Crystal, Space group, System, Method, Remark, Result, lab value
ScNiGe3, Cmmm, -, r2SCAN, -, density 6.34 g cm⁻³; energy above the convex hull of competing phases 39 meV per atom; cohesive energy 4.53 eV atom⁻¹; N(EF) 0.27 per eV per atom, -
CsMgScSe2S, P21/m, -, r2SCAN+rVV10, -, cell volume per atom 28.8 A^3/atom, -
KZr2N3, P-3m1, "temperature: 300, doping: 20", r2SCAN, -, "complexity factor Nv*K* at an electron doping level of 10²⁰ cm⁻³ and T = 300 K 4.9; thermoelectric power factor (PF) anisotropy ratio, best/worst axis, with electron doping optimized for the best axis (T = 300 K) 1.2; p-type Fermi surface complexity factor Nv*K* at 10²⁰ cm⁻³ and 300 K 6.5; thermoelectric power factor (PF) anisotropy ratio, best/worst axis, with hole doping optimised for the best axis (T = 300 K) 12.2", -
SnMoO3, R-3, -, r2SCAN, -, net spin moment 0.00 μB per atom, -
Sr3Ge2O7, I4/mmm, -, r2SCAN, -, shear modulus 96 GPa; elastic modulus 237 GPa, -
NiCu4Zn (001) surface, C2, -, RPBE, -, "RPBE E_ads(H2, molecular) -0.14 eV", -
Cs2AgSbTe4, Fddd, -, r2SCAN, -, density 4.94 g cm⁻³; energy above the convex hull of competing phases 39 meV per atom; cohesive energy 2.59 eV atom⁻¹, -
Hf15Ti7RuWO48, Cmm2, -, r2SCANh, -, cell volume per atom 11.7 A^3/atom, -
HgZnCl4, I222, -, HSE06, -, theoretical band-gap energy 3.63 eV, -
RbNa2As, Pmmn, -, r2SCAN+rVV10, -, density 2.76 g cm⁻³; energy above the convex hull of competing phases 13 meV per atom; cohesive energy 2.04 eV atom⁻¹, -
MgSc2Te4, R-3m, -, r2SCAN+rVV10, -, shear modulus 22 GPa; elastic modulus 54 GPa, -
LaScN2, P63/mmc, -, r2SCAN, -, E_f -1.71 eV atom⁻¹, -
BaHf2N3, Cmcm, (010) surface, r2SCAN, -, WF 2.29 eV, -
Sr4Ga2HfWO12, P4/m, -, r2SCAN, -, energy above the convex hull of competing phases 5 meV per atom, -
orthorhombic barium carbonate, Pnma, -, an estimate of Ce³⁺'s light (r2SCAN+U ΔSCF and a learned potential's force constants), -, estimated Ce³⁺ Stokes shift 0.34 eV; estimated FWHM of each of the two Ce³⁺ emission bands at 300 K 232 meV, -
InGa2S4 (310) surface, Imm2, -, r2SCAN+rVV10, -, surface energy per unit area 0.77 J m-2, -
PbIn16Se7S16, P1, (100) surface, r2SCAN, -, surface energy per unit area 0.31 J m-2, -
Pd3Ti2Ta2O12 (11-1) surface, C2/m, -, r2SCAN+U, may be polar, surface energy per unit area 1.14 J m-2, -
BaLaH2OF, P4/nmm, -, r2SCAN+rVV10, -, shear modulus 34 GPa; elastic modulus 86 GPa, -
Zr4O, R-3m, -, r2SCAN, -, density 6.26 g cm⁻³; cohesive energy 6.13 eV atom⁻¹; N(EF) 0.612 per eV per atom, -
Ba3NTe, Cmcm, -, r2SCAN, -, E_f -1.14 eV atom⁻¹, -
Sn3O4, Pca21, -, r2SCAN+rVV10, -, shear modulus 26 GPa; elastic modulus 62 GPa, -
Ag2CO3, P21/m, -, HSE06, -, theoretical band-gap energy 1.88 eV, band gap = 2.5 eV (monoclinic)
B2CN2, P3m1, (0001) surface, r2SCAN, -, surface energy per unit area 3.28 J m-2, -
Mg2Ti3Pt23, Pmmm, -, r2SCAN, -, density 18.33 g cm⁻³; energy above the convex hull of competing phases 18 meV per atom; cohesive energy 5.91 eV atom⁻¹; N(EF) 0.76 per eV per atom, -
BeWO4 (beryllium tungstate), Pm-3n, (110) facet, r2SCAN, -, surface energy per unit area 0.30 J m-2, -
chalcopyrite lithium indium disulfide, -, -, r2SCAN+rVV10, -, shear modulus 17 GPa; elastic modulus 46 GPa, -
Rh2Au3Zn3, P21/m, ISPIN = 1, r2SCAN, -, E_f -0.28 eV atom⁻¹, -
LaZr4Ru3Sn, P4/nmm, -, PBEsol, -, bulk elastic modulus 113 GPa, -
TlSbO3, Fd-3m, -, r2SCAN, -, density 8.30 g cm⁻³; energy above the convex hull of competing phases 75 meV per atom; cohesive energy 3.92 eV atom⁻¹, -
Ni16CuSn4PTeSe (001) surface, I4mm, -, r2SCAN, -, surface energy per unit area 0.30 J m-2, -
WO3 (tungstia), P6/m, -, PBEsol, -, density 6.75 g cm⁻³; energy above the convex hull of competing phases 7 meV per atom, WO3 (P21/c): density = 7.16 g/cm³ (specific gravity)